Calculated properties

| crystal | symmetry | case | theory | remark | result |
|---|---|---|---|---|---|
| tetragonal CuAl2AsSe2 | I-4m2, no. 119 | Bi_Se center, 1/10 substitution | DD-r²SCANH | doubtful | calculated largest energy gap near the Fermi level 1.014 eV |
| monoclinic ordered Hg0.4Zn0.6Se | Cm, no. 8 | Se_i^× center, supercell size: 30 atoms | B3LYP+SOC | - | calculated largest energy gap near the Fermi level 1.085 eV; calculated gap between the highest occupied and lowest unoccupied levels 1.085 eV |
| beta-Sr2SiO4 | P2_1/c, no. 14 | - | HSEsol | - | calculated largest energy gap near the Fermi level 6.171 eV; calculated gap between the highest occupied and lowest unoccupied levels 6.171 eV |
| hexagonal WMoSSe3 | P-6m2, no. 187 | Vac_Se^× center (site 3 of 3), supercell size: 36 atoms | HSE06+D3(BJ) | - | calculated largest energy gap near the Fermi level 0.820 eV; calculated gap between the highest occupied and lowest unoccupied levels 0.820 eV |